| compound | symmetry | system | functional | remark | result |
|---|---|---|---|---|---|
| Ag2PO3F | C2/c, no. 15 | - | r2SCAN meta-GGA | - | K_0 56 GPa |
| Pb3O4 | P42/mbc, no. 135 | - | a search for hops corrected in HSE06 (with a learned potential, which alone relaxed some or all structures) | - | lowest barrier to long-range interstitial Cu migration with the HSE06 hybrid functional 0.81 eV |
| SrCaTi2O6 | Pmn21, no. 31 | - | HSE06 hybrid DFT | - | formation energy per atom -3.26 eV per atom |
| (105)-oriented Y2Pb3O2 surface | I4/mmm, no. 139 | - | r2SCAN meta-GGA | - | surface energy per unit area 0.54 J/m^2 |
| KBa15Sr7GdAs16 | P1 | (100) surface | r2SCAN meta-GGA | - | surface energy per unit area 0.41 J/m^2 |
| Cs2Sc6S9 | P-31m | - | r2SCAN meta-GGA | - | surface energy of the most stable facet and termination 0.25 J/m^2 |
| (11-2)-oriented In4SbAsP2 surface | C2, no. 5 | - | r²SCAN+rVV10 | - | surface energy per unit area 0.71 J/m^2 |
| Ta2WC3 | Immm, no. 71 | - | r2SCAN meta-GGA | - | mean atomic volume 10.8 Å³/atom |
| ErCo3Si2 | Imma | (101) surface, no spin | r2SCAN meta-GGA | - | WF 4.53 eV |
| Ir9Pt12Cu2Zn4 | P-31m, no. 162 | - | DFT-LDA | - | mean atomic volume 13.9 Å³/atom |
| SnGe7Te8 | R3m | - | r²SCAN+rVV10 | - | mean atomic volume 27.9 Å³/atom |
| Ni8Cu3Ga4Sn2Ge2 | Pm, no. 6 | - | r2SCAN meta-GGA | - | formation energy per atom -0.24 eV per atom |
| Os2B3 | P63/mmc, no. 194 | - | the RPA on formation and cohesion (on r²SCAN's orbitals) | - | ΔE_f^RPA -0.23 eV per atom; E_coh (RPA) 7.06 eV per atom |
| RbAc6P5Te2 | R-3m | - | the study of doping limits (r²SCAN, against HSE06's band edges) | - | n-type Fermi-level limit below E_C -1.30 eV |
| LuCoB4 | Pbam, no. 55 | - | r2SCAN meta-GGA | - | elastic shear modulus 184 GPa; Young's modulus 435 GPa |
| (130)-oriented TaPt2 surface | Cmcm, no. 63 | - | r2SCAN meta-GGA | - | WF 4.93 eV |
| InBrF2 | P42/mnm, no. 136 | - | r2SCAN meta-GGA | - | formation energy per atom -2.19 eV per atom |
| Cs2ZnSnSe4 | P2/c, no. 13 | - | r²SCAN+rVV10 | - | density ρ 4.59 g/cc; signed distance to the hull of all other phases (positive above) 9 meV/atom; atomisation energy per atom 3.22 eV per atom |
| Ni3Nb7O20 | Cm, no. 8 | - | r2SCAN meta-GGA | the magnetic order is undecided | total magnetic moment per atom 0.00 μ_B/atom |
| Ca2Pt(OH)2S2 | C2/m, no. 12 | - | HSE06 hybrid DFT | - | computed direct gap E_g^dir 2.92 eV |
| In2GaAl14Sb17 | Cm, no. 8 | - | HSE06 with spin-orbit coupling | - | HSE06 band gap reduction due to spin-orbit coupling 0.11 eV |
| ThRu3 | Cmcm, no. 63 | - | DFT (PBEsol) | - | elastic shear modulus 60 GPa; Young's modulus 162 GPa |
| (100)-oriented KLiMgTe2 surface | I-4m2, no. 119 | against: InP | band alignment (HSE06, as a correction to r²SCAN+rVV10) | - | HSE06 CBO vs. InP 1.89 eV; HSE06 hole injection barrier from InP -0.31 eV; barrier height min(Φ_e, Φ_h) from InP at the HSE06 level -0.31 eV |
| Pb6YTe7 | R-3 | - | r²SCAN+rVV10 | - | mean atomic volume 34.1 Å³/atom |